Simulation summary

Formula & System & Theory & Average two-dimensional elastic modulus E$_{2D}$ [N/m] \\
\hline
SnSe2 & sheet & r²SCAN & 64.18 \\
ordered Cd$_{0.5}$Zn$_{0.5}$Br$_2$ & 2D sheet & SevenNet-l3i5+D3(BJ) (machine-learned potential) & 26.55 \\